## sulvanite-type Cu₃NbS₄
r²SCAN+rVV10 results
bulk elastic modulus: 46 GPa

## Li6O(PO4)Br (F-43m)
r²SCAN results
bulk elastic modulus: 64 GPa